K2Ca2PoO6 (space group C2/m)
functional: HSE06 hybrid DFT
calculated least direct gap: 3.45 eV
calculated band gap with spin-orbit coupling: 3.25 eV
calculated least direct gap with spin-orbit coupling: 3.48 eV

orthorhombic BaP (space group Pbca)
functional: HSE06 hybrid DFT
calculated least direct gap: 1.32 eV
calculated band gap with spin-orbit coupling: 1.20 eV